Calculated properties

Compound; Symmetry; System; Theory; Result
Pd8In; -; thin (110)-oriented layer, roughly 12 Å in thickness, a {100} face of the cubic parent, outermost palladium substituted with platinum; optB88-vdW; workfunction 5.96 eV
rhombohedral Ca4Pt3; R-3m; (0001) facet, 7.9 Å thick film; DFT-HSE06; DOS near EF (about ±0.2 eV) 0.248 states/eV per atom
SrAu2SnSe4; I222; (010) surface, 7.9 Å film; PET-MAD-S 1.6 (machine-learned potential); surface energy per unit area 0.26 J m⁻²
Cu2B2SSe3; C2; -; DFT-r2SCAN; "a-axis lattice constant 10.74 Å; length of lattice vector b 5.264 Å; c 5.167 Å"